compound; symmetry; system; functional; remark; result
La4PAsSb2; P2/m; -; r2SCAN; -; "shortest distance from As to its first shell of neighbours 3.113 Å; longest distance from As to its first shell of neighbours 3.114 Å"
NaYAs2O7; C2; uniaxially strained by +2% along [100], zero transverse strain; r2SCAN; doubtful: two programs disagree under PBEsol; shortest distance from As to its first shell of neighbours 1.663 Å
In5GaAs2Sb4; C2; -; r2SCAN; -; "shortest distance from As to its first shell of neighbours 2.533 Å; longest distance from As to its first shell of neighbours 2.717 Å"
AgZnAsO4; I-4; under biaxial strain of +1.5% in the (001) plane; r2SCAN; doubtful: two programs disagree under PBEsol; "shortest distance from As to its first shell of neighbours 1.695 Å; longest distance from As to its first shell of neighbours 1.695 Å"
BiAsSe; C2/m; -; r²SCAN+D3(BJ); -; "shortest distance from As to its first shell of neighbours 2.451 Å; longest distance from As to its first shell of neighbours 2.451 Å"